Simulation summary

[HSE06 ΔSCF on r2SCAN+rVV10 geometries] α-cristobalite SiO2(101) with 4.9 single silanols per nm², C atom (in C5H14OSbSeSi; bonded to 3 H and C) of the adsorbed product of the step O-Sb(OEt)2* + Se(SiMe3)2 → O-Sb(OEt)(Se(SiMe3))* + SiMe3(OEt) (earlier: Sb(OEt)3 binds at O-H and loses OEt as EtOH), coverage 0.61 per nm² (remark: not checked against measurements; the product may have lower forms; less sure, as electrons probably drifted into a level that the hole pulls down): core-level C 1s binding-energy shift (relative to C bonded to 3 H and C in gaseous Sb(OEt)3) = -0.17 eV
[PBEsol ΔSCF on r2SCAN+rVV10 geometries] hydroxylated m-HfO₂(1̄11) with terminal and bridging OH coverages of 2.3 and 2.3 nm⁻², C atom (in C12H15HfO; bonded to 3 H and C; one of 2 alike) of the adsorbed product of the step O-Hf(MeCp)2(OMe)* + H2O → O-Hf(MeCp)2(OH)* + MeOH (earlier: Hf(MeCp)2Me(OMe) binds at O-H and loses Me as CH4), areal coverage of 0.76 per square nanometer (remark: not checked against measurements; the product may have lower forms): core-level C 1s binding-energy shift (relative to C bonded to 3 H and C in gaseous Hf(MeCp)2Me(OMe)) = -0.23 eV